Calculations on Hg2CdSn2S5 (space group No. 160) with WC yield an electronic density of states near the Fermi level (within about 0.2 eV) of 0.182 states/eV per atom.